Crystal & Method & Remark & Thermochemical reaction threshold ΔE(0 K) [eV] \\
\hline
fragmentation of an isolated MoCl$_{4}$(OH) molecule into MoCl$_{4}$⁻ and OH upon electron attachment & PBE0-D3(BJ)//ωB97X-D3(BJ) & not checked against measurements & -0.26 \\
gas-phase DI process e⁻ + GaBr$_{3}$(CO) → 2e⁻ + GaBr$_{3}$⁺ + CO & ωB97M-V//ωB97X-D3(BJ) & not checked against measurements & 10.62 \\